Q: What does RPBE on r²SCAN+rVV10 geometries give for a short-circuited metal-insulator-metal stack of hexagonal wurtzite GaN(0001) with IrO2-terminated SrIrO3(001) on both sides (thickness 8 cation planes, cubic perovskite SrIrO3 lattice-matched to the film, single-domain) (remark: not checked against measurements; an electrode reconstructed; an interface reacted; sensitive to spin)?
A: The Ez in the film (+z along the out-of-plane polarization) is -0.9 MV/cm.

Task: estimate the LAK on r²SCAN geometries result for heavily doped AlAs (F-43m) with 3.12% substitution of As by Ge ([Ge] = 6.8×10²⁰ cm⁻³) (periodic charge-neutral doping, pristine r2SCAN lattice constants, SOC not included) (remark: the same calculation in HSE06 missed its lab check).
Answer: calculated ΔEg on doping (host-like band edges) -0.157 eV

Q: What does LAK on r²SCAN geometries give for an In atom (bonded to 5 O; 3.77 Å from the defect) at interstitial H (charge +1; as a hydroxyl; nearest metals In at 2.4 Å, In at 2.6 Å, Ga at 2.8 Å, In at 2.8 Å and In at 3.0 Å) in indium gallium oxide (amorphous, 3 In per 1 Ga) (remark: such values missed their lab check, which had only other elements; a learned potential made the glass; includes a lasting rearrangement of the glass)?
A: The ¹¹⁵In nuclear quadrupole coupling constant (C_Q) is 220 MHz.

Q: What does B3LYP-D4/C-PCM give for the second transition state in the aqueous cleavage of the Si-O bond of Si-OH at a corner of the cube Si8O12, whose other corners bear H (a cluster model of SiO2) by HF2⁻ (3 further explicit waters, etchant at 1 mol/L, associative path; at this point: 2 H transfers)?
A: The distance between the central Si and the leaving O is 1.711 Å and the magnitude of the imaginary wavenumber is 611 cm^-1.

Q: What does DD-r²SCAN give for the Zn–vacancy complex (Zn_Al–V_N) in wurtzite AlN (total magnetic moment 0 μB for q = +2 and 1 μB for q = +1)?
A: The transition level ε(2+/1+) measured from the VBM is 1.85 eV and the transition level ε(2+/1+) measured down from the CBM is 4.80 eV.

Task: estimate the RPBE on rescaled PBEsol geometries result for a (501)-oriented surface of Ni (Fm-3m) (unreconstructed (100) vicinal) (remark: not checked against measurements).
Answer: E_vac − EF 4.50 eV
In experiments on Ni (Fm-3m), the work function is 5.01 eV (outgassed surface, photoelectric threshold).

Q: What does PBEsol on HSE06 geometries give for the F–Mg complex (F_N–Mg_Ga) in alpha-GaN (charge 0, spin 1/2, about C1 symmetry, nucleus: F with 1 Mg at 1.99 Å and 2 Ga at 2.02 to 2.03 Å, part of the defect, 2.69 Å from the atom with the most spin) (remark: this charge is never the stable one)?
A: The net unpaired spin inside the atomic Voronoi polyhedron is 0.118 electrons.

Task: estimate the HSE06 on r²SCAN+rVV10 geometries result for 1L CuInP2Se6 (CuInP2S6 prototype) (+2% equibiaxial strain, geometry optimization from a polar initial guess, dipole moment upward) (remark: not checked against measurements).
Answer: out-of-plane 2D polarization (positive upward) 3.33 pC/m and electrostatic potential jump across the slab, top minus bottom vacuum 0.376 V

Task: estimate the PW6B95-D3(BJ)//ωB97X-D3(BJ) result for the insertion SiH2I2(g) + GeH2(g) → GeH3SiHI2(g) (remark: the same calculation in ωB97M-V missed its lab check on activation energies; part of the path wasn't followed, so the barrier may be higher).
Answer: activation enthalpy ΔH‡ at 298 K relative to separated reactants (singlet pathway) -33.4 kJ mol⁻¹

Task: estimate the r²SCAN ΔSCF on r²SCAN+rVV10 geometries result for a C atom (in C4H11O2Si; bonded to 2 H, O and C; one of 2 alike) of the adsorbed product of the step O-Si(OEt)3* → O-SiH(OEt)2* + MeCH=O (earlier: Si(OEt)4 binds at O-H and loses OEt as EtOH) on α-cristobalite SiO2(101) with 4.9 single silanols per nm² (coverage 0.61 per nm²) (remark: not checked against measurements; the product may have lower forms).
Answer: C 1s XPS binding-energy shift from gaseous TEOS C bonded to 2 H, O and C 0.37 eV, initial-state part of the C 1s shift (relative to C bonded to 2 H, O and C in gaseous Si(OEt)4) 0.95 eV and final-state (screening) part of the C 1s shift (relative to C bonded to 2 H, O and C in gaseous Si(OEt)4) -0.58 eV

Task: estimate the DFT (LDA) result for a monolayer of SiTe isostructural with SnS (polar distortion along zigzag, clamped to the polar-phase lattice constants) (remark: not checked against measurements; the gap closes away from the polar form, so it's sensitive to the k-mesh; the gap closes, so it's sensitive to the k-mesh).
Answer: energy referenced to the polar state 14.50 meV per 4-atom cell

Task: estimate the optB86b-vdW on r²SCAN geometries result for Au diffusion by exchange with a vacancy in AlNTi2 (P63/mmc) (replacing aluminum, with an aluminum-site vacancy as its partner) (remark: not checked against measurements).
Answer: vacancy–solute binding energy, positive for attraction 0.03 eV

Q: What does DFT-PBEsol give for atomic H_ads on the (111) face of Co (Fm-3m) (fcc-hollow adsorption of H midway between close-packed steps (type B, triangular microfacet), 3-fold coordinated by terrace Co, H–H spacing 7.3 Å in the step direction, unreconstructed vicinal (332) with 11.3 Å terraces)?
A: The height h above the ideal (unrelaxed) terrace is 0.95 Å and the shortest hydrogen-cobalt distance is 1.72 Å.

Task: estimate the r²SCAN+rVV10//rev-vdW-DF2 result for CH3CH2OH(ads) → CH2CH2OH(ads) + H(ads) on Ir(111) at a PF3 precoverage of 2.9 nm⁻² (supercell area of 1.03 nm²) (remark: not checked against measurements).
Answer: reaction energy relative to isolated adsorbed species, without coadsorbate interactions -0.28 eV

Task: estimate the LC-ωPBE-D3(BJ)/SMD//B3LYP-D4 with no outer waters result for the aqueous conversion of [Hf(C6H12NO3)(OH)(H2O)2] (capped octahedral, singlet, ligand bound by 3 alcohol O and 1 amine N) to [Hf(C6H12NO3)(OH)(H2O)] (octahedral, singlet, ligand bound by 3 alcohol O and 1 amine N) (balanced by liquid water; ligand, in any protonation state: triethanolamine) (remark: not checked against measurements).
Answer: standard Gibbs energy change (ΔG°, 25 °C) -4.6 kJ mol⁻¹

Q: What does DFT-r2SCAN give for an O atom (bonded to 1 In and 2 Ga; 3.65 Å from the defect) at an O vacancy (charge 0; the missing O was bonded to 1 In and 2 Ga; nearest metals Ga at 1.4 Å, Ga at 1.5 Å, In at 3.3 Å, In at 3.4 Å and Ga at 3.5 Å) in amorphous In-Ga-Zn-O (In:Ga:Zn = 1:2:1) (remark: not checked against measurements; a learned potential made the glass; includes a lasting rearrangement of the glass; with the core hole its sign may differ)?
A: The initial-state O 1s core-level binding energy shift relative to the O average in the defect-free film is 0.16 eV and the defect-induced initial-state shift in the O 1s binding energy of the same atom is -0.32 eV.